Calculations on the gas-phase protolysis Nb((CH3)3CN)(N(CH3)2)3 + H2O2 → Nb((CH3)3CN)(N(CH3)2)2(OOH) + HN(CH3)2 with ωB97X-D3(BJ) yield a Nb-N distance (reacting bond in the first reactant) of 2.00 Å, a Nb-N Mayer bond order (reacting bond in the first reactant) of 0.85, a Hirshfeld charge on the Nb in the first reactant of 0.78 e, a H-O distance (reacting bond in the second reactant) of 0.97 Å and a H-O Mayer bond order (reacting bond in the second reactant) of 0.98.